Within r2SCAN+rVV10, Mg2In2Bi (space group P4/mbm) is found to have an average partial charge on magnesium by Bader partitioning of 1.44 e, an average partial charge on indium by Bader partitioning of -1.19 e and an average partial charge on bismuth by Bader partitioning of -0.49 e. Within r2SCAN+rVV10 shifted to the HSE06 gap, CsIn2PuI6 (space group P1) is found to have a zero-frequency electronic refractive index of 2.09, an ion-clamped dielectric constant of 4.38, a refractive index n (λ = 589 nm) of 2.29, an optical anisotropy Δn in the long-wavelength limit of 0.097, a birefringence value (Δn) at λ = 589 nm of 0.167 and a photon energy hν at the 1 per micron onset of direct absorption of 2.08 eV. Ba1 Ca1 Cl8 Sr2 (space group Pmmm) was studied in r2SCAN+rVV10, where its effective mass of holes in the a direction equals 1.2 m0, its mh* (∥ b) equals 1.3 m0 and its hole effective mass along c equals 1.3 m0. Cd2 Cl8 Na1 Sc1 (space group P2/m) was studied in r2SCAN+rVV10, where its conduction-band density-of-states effective mass equals 1.4 m0, its CB effective density of states at 300 K equals 4.1e+19 cm^-3, its E_CB2 − E_CB1 equals 0.15 eV, its hole eff. mass equals 4.9 m0, its hole DOS effective mass equals 7.1 m0 and its effective valence band density of states (300 K) equals 4.8e+20 cm^-3. F9 Hg2 Pb1 Rb3 (space group P3̄m1) was studied in hybrid DFT (HSE06), where its calculated direct band gap equals 3.84 eV, its calculated band gap in the presence of spin-orbit coupling equals 2.50 eV and its calculated smallest same-k valence-to-conduction gap with SOC equals 3.77 eV. Ba13 P22 Si6 Sn8 (space group I4̄2m) was studied in r2SCAN + SOC, where its energy separation of the spin-split valence bands equals 0.00 meV, its coefficient α of the SOC-induced valence-band spin splitting equals 0.07 eV Å and its magnitude of the conduction-band spin splitting equals 0.00 meV. Within DFT (r2SCAN), Ag1 Ba1 S2 Sc1 Se1 (space group Cmcm) is found to have an effective mass of holes in the a direction of 0.46 m0, a hole effective mass along c of 0.85 m0 and a mh* (∥ b) of 4.0 m0. Ag3PdBr7 (space group Cm) was studied in hybrid DFT (HSE06), where its calculated direct band gap equals 1.10 eV and its calculated band gap in the presence of spin-orbit coupling equals 0.80 eV. Ga1 Hf2 Pd9 (space group P4/mmm) was studied in DFT (r2SCAN), where its resistivity–mean free path product along the worst axis equals 39.3 ×10⁻¹⁶ Ω m². Ir3 La2 Ni1 Si4 (space group P4̄m2) was studied in DFT (r2SCAN), where its magnitude of the Ni quadrupole coupling constant equals 15.1 MHz and its highest zero-field quadrupole resonance frequency of the Ni nuclei equals 7.57 MHz. Within r2SCAN + SOC, CaLaAuSe3 (space group Cmcm) is found to have an energy separation of the spin-split valence bands of 0.00 meV, a coefficient α of the SOC-induced valence-band spin splitting of 0.00 eV Å, a magnitude of the conduction-band spin splitting of 0.00 meV and a conduction band spin splitting parameter αc of 0.00 eV Å. Au1 Ge4 Na3 (space group Pmmn) was studied in DFT (r2SCAN), where its volume equals 24 A^3/atom. B2 Ca1 La1 Pd2 Pt6 (space group P6/mmm) was studied in DFT (r2SCAN), where its average Bader volume of Ca equals 14.3 Å³, its average Bader volume of La equals 18.6 Å³, its average Bader volume of Pd equals 18.9 Å³, its average Bader volume of Pt equals 19.3 Å³ and its average Bader volume of B equals 6.2 Å³. Within DFT (r2SCAN), Cr1 Cu2 Pd6 (space group C2/m) is found to have a Fermi-level density of states of 0.89 per eV per atom. Within DFT (r2SCAN), Al2 Ca4 Sn5 (space group P2/m) is found to have an ε2 at 0.5 eV excluding the intraband (Drude) term of 45, an ε2 at 0.75 eV excluding the intraband (Drude) term of 30, an ε2 at 1 eV excluding the intraband (Drude) term of 24, an ε2 at 1.25 eV excluding the intraband (Drude) term of 23, an ε2 at 1.5 eV excluding the intraband (Drude) term of 21 and an ε2 at 2 eV excluding the intraband (Drude) term of 23. Within hybrid DFT (HSE06), Au1 Br4 Cs2 (space group P4/mmm) is found to have a calculated E_gap of 1.4 eV.